Simulation summary

At the r2SCAN level, C_O-H complex near the a-HfO2/a-InGaZnO4 interface (1.0 Å from interface 2 on the amorphous InGaZnO4 side) (remark: one site in one model; includes a wider rearrangement of the stack; the passivant doesn't stay bonded at the defect; an unsure charge correction; not checked against measurements) shows an energy released on binding a free H atom, with the defect in charge state +6 both before and after of 1.29 eV, an energy released on binding a free H atom, with the defect in charge state +5 both before and after of 3.99 eV, a H binding energy with EF at the valence band edge of a-InGaZnO4 (free-atom reference, positive = bound) of 4.13 eV, a H binding energy with EF at midgap of a-InGaZnO4 (free-atom reference, positive = bound) of 3.38 eV and a binding energy with respect to atomic H (positive = exothermic binding) at EF = EC of amorphous InGaZnO4 of 2.96 eV. According to HISS, an N dangling bond (backed by two Si) with added H near the interface of Si3N4 on the polar faces of GaN (a-Si3N4/GaN(0001) Ga-face, interface 1, 5.3 Å into the a-Si3N4) (remark: one site in one model; a lower structure may be missing; not checked against measurements) has a binding energy relative to an isolated H atom with the Fermi level at midgap of GaN (positive = bound) of 4.35 eV and a binding energy with respect to free atomic hydrogen for a Fermi level at the GaN conduction-band edge (positive means favourable) of 2.82 eV. According to r2SCAN, Cu on Ga's site with added H near the interface of amorphous SiO2 on amorphous InGaZnO4 (2.8 Å into the amorphous InGaZnO4 from interface 1) (remark: one site in one model; includes a wider rearrangement of the stack; not checked against measurements) has an energy released on binding a free H atom, with the defect in charge state -1 both before and after of 2.97 eV, a H binding energy with EF at midgap of a-InGaZnO4 (free-atom reference, positive = bound) of 4.17 eV and a binding energy with respect to atomic H (positive = exothermic binding) at EF = EC of amorphous InGaZnO4 of 3.41 eV. At the r2SCAN level, missing O atom with H added, near the boundary of amorphous HfO2 on amorphous Al2O3 (1.9 Å from interface 1 on the amorphous Al2O3 side) (remark: one site in one model; a lower structure may be missing; the passivant doesn't stay bonded at the defect; not checked against measurements) shows an energy released on binding a free H atom, with the defect in charge state +2 both before and after of 0.93 eV and a H binding energy with EF at the valence band edge of a-HfO2 (free-atom reference, positive = bound) of 4.72 eV. According to HISS, N on O's site with added H near the interface of amorphous Al2O3 on ZnO(11-20) (2.3 Å into the ZnO from interface 1) (remark: one site in one model; the passivant doesn't stay bonded at the defect; not checked against measurements) has an energy released on binding a free H atom, with the defect in charge state +3 both before and after of 3.55 eV and an energy released on binding a free H atom, with the defect in charge state +1 both before and after of 4.45 eV. At the HSE06 level, the H-decorated V_N near the interface between Al2O3 and Al0.25Ga0.75N(0001) (interface 1 (Al2O3 on Ga-polar Al0.25Ga0.75N(0001)), 1.5 Å into the Al0.25Ga0.75N) (remark: one site in one model; includes a wider rearrangement of the stack; its depth differs with its charge; not checked against measurements) shows an energy released on binding a free H atom, with the defect in charge state -1 both before and after of 2.15 eV and an energy released on binding a free H atom, with the defect in charge state -2 both before and after of 2.79 eV. According to r2SCAN, a Si vacancy with added H near the interface of pseudomorphic Si0.5Ge0.5 on Si(001) (at a depth of 3.4 Å in the Si from interface 1) (remark: one site in one model; not checked against measurements) has an energy released on binding a free H atom, with the defect in charge state +1 both before and after of 3.09 eV, an energy released on binding a free H atom, with the defect in charge state 0 both before and after of 3.10 eV, an energy released on binding a free H atom, with the defect in charge state -2 both before and after of 2.70 eV, a binding energy with respect to free atomic hydrogen (positive if favorable) for a Fermi level at the Si0.5Ge0.5 valence band edge of 3.10 eV, a binding energy relative to an isolated H atom with the Fermi level at midgap of Si0.5Ge0.5 (positive = bound) of 2.97 eV and a binding energy with respect to free atomic hydrogen for a Fermi level at the Si0.5Ge0.5 conduction-band edge (positive means favourable) of 2.76 eV. According to HISS, Sn_Ga-H complex near the a-Al2O3/a-InGa3Zn2O8 interface (0.7 Å from interface 1 on the amorphous InGa3Zn2O8 side) (remark: one site in one model; its depth differs with its charge; not checked against measurements) has an energy released on binding a free H atom, with the defect in charge state +1 both before and after of 2.21 eV. According to r2SCAN, missing O atom with H added, near the boundary of amorphous Al2O3 on amorphous SiO2 (1.7 Å from interface 1 on the amorphous SiO2 side) (remark: one site in one model; the passivant doesn't stay bonded at the defect; not checked against measurements) has a H binding energy with EF at the valence band edge of a-Al2O3 (free-atom reference, positive = bound) of 3.90 eV. At the r2SCAN level, a complex of added H and an N dangling bond (two Si nearest neighbors) in the vicinity of the Si3N4/Si(001) interface (0.1 Å from interface 2 on the amorphous Si3N4 side) (remark: one site in one model; a lower structure may be missing; not checked against measurements) shows an energy released on binding a free H atom, with the defect in charge state 0 both before and after of 4.45 eV, a dissociation energy to release a free H atom with the Fermi level at the VBM of Si (positive if bound) of 4.45 eV, a hydrogen binding energy referenced to the free atom for a Fermi level in the middle of the silicon band gap (positive when bound) of 4.07 eV and a hydrogen binding energy referenced to the free atom for a Fermi level at the silicon conduction band edge (positive when bound) of 3.69 eV. At the r2SCAN level, Al on Ga's site with added H near the interface of amorphous Al2O3 on β-Ga2O3(-201) (0.5 Å into the β-Ga2O3 from interface 1) (remark: one site in one model; not checked against measurements) shows a binding energy (positive if bound) relative to a free H atom (Fermi level at the VBM of β-Ga2O3) of 4.64 eV, a binding energy (positive if bound) relative to a free H atom (Fermi level at mid-gap of β-Ga2O3) of 3.13 eV and a binding energy (positive if bound) relative to a free H atom (Fermi level at the CBM of β-Ga2O3) of 1.62 eV. At the HSE06 level, missing O atom with H added, near the boundary of amorphous ZrO2 on amorphous Al2O3 (0.1 Å from interface 1 on the amorphous Al2O3 side) (remark: one site in one model; not checked against measurements) shows an energy released on binding a free H atom, with the defect in charge state -1 both before and after of 3.16 eV and a binding energy with respect to atomic H (positive = exothermic binding) at EF = EC of amorphous ZrO2 of 3.16 eV. At the r2SCAN level, a near-interface Ge dangling bond (three O neighbours) with an extra H, GeO2 on Ge(001) (3.6 Å from interface 2 on the amorphous GeO2 side) (remark: one site in one model; a nearby site is lower; a lower state of another sort isn't counted; a lower structure may be missing; not checked against measurements) shows an energy released on binding a free H atom, with the defect in charge state 0 both before and after of 3.53 eV, a dissociation energy to release a free H atom with the Fermi level at the VBM of Ge (positive if bound) of 3.53 eV, a hydrogen binding energy referenced to the free atom for a Fermi level in the middle of the germanium band gap (positive when bound) of 3.53 eV and a hydrogen binding energy referenced to the free atom for a Fermi level at the germanium conduction band edge (positive when bound) of 3.53 eV. According to r2SCAN, (V_O + H) near the interface of amorphous SiO2 with overlying orthorhombic Hf0.5Zr0.5O2(100) (1.9 Å from interface 1 on the amorphous SiO2 side) (remark: one site in one model; the passivant doesn't stay bonded at the defect; not checked against measurements) has an energy released on binding a free H atom, with the defect in charge state +1 both before and after of 5.18 eV and a binding energy (positive if bound) relative to a free H atom (Fermi level at mid-gap of orthorhombic Hf0.5Zr0.5O2) of 3.29 eV. According to HSE06+D3(BJ), an O dangling bond (backed by one Si) with added H near the interface of amorphous SiO2 on monolayer MoS2 (0.5 Å from interface 1 on the amorphous SiO2 side) (remark: one site in one model; a lower structure may be missing; this method missed its lab check) has an Eb relative to an isolated H atom (positive if bound), EF at the conduction-band minimum of monolayer MoS2 of 3.75 eV. According to r2SCAN, N on O's site with added H near the interface of amorphous Al2O3 on amorphous In3GaZn2O8 (6.9 Å into the amorphous In3GaZn2O8 from interface 1) (remark: one site in one model; includes a wider rearrangement of the stack; an unsure charge correction; its depth differs with its charge; not checked against measurements) has an energy released on binding a free H atom, with the defect in charge state +5 both before and after of 4.06 eV, a H binding energy with EF at the valence band edge of a-In3GaZn2O8 (free-atom reference, positive = bound) of 4.71 eV and a H binding energy with EF at midgap of a-In3GaZn2O8 (free-atom reference, positive = bound) of 4.12 eV. According to HISS, B on Si's site with added H near the interface of pseudomorphic Si0.75Ge0.25 on Si(001) (at a depth of 0.7 Å in the Si from interface 1) (remark: one site in one model; the passivant doesn't stay bonded at the defect; not checked against measurements) has an energy released on binding a free H atom, with the defect in charge state -1 both before and after of 0.20 eV.